Mg substituting for Cu at the (112)[1-10] symmetric tilt grain boundary in θ-CuAl2 (1.21 solute atoms per nm²) was studied in r2SCAN (remark: may include another fault beside the boundary; a lower structure may exist), where its d_min(Mg-Cu) equals 2.50 angstrom, its d_min(Mg-Al) equals 2.63 angstrom and its additional expansion perpendicular to the boundary plane vs. the clean boundary equals 0.09 angstrom.